DFT results

Calculations on the reaction O-SiMe3* + AlMe3 → O-AlMe2* + SiMe4 (inhibitor's displacement; following O-H* + SiMe3(NMe2) → O-SiMe3* + HNMe2; the grafted Si is bonded to one O of the surface) on hydroxylated α-cristobalite SiO2(101) with 4.9 single silanols per nm² (surface cell area 1.63 nm²) with r2SCAN+rVV10 yield a d(Al–O) at the TS (bond formed) of 1.84 angstrom, a d(Si–C) at the TS (bond formed) of 2.40 angstrom, a R(Si-O) in the transition-state geometry, bond broken of 2.11 angstrom, a R(Al-C) in the transition-state geometry, bond broken of 2.05 angstrom and a lower bound on the imaginary mode frequency at the first-order saddle point of 191 1/cm.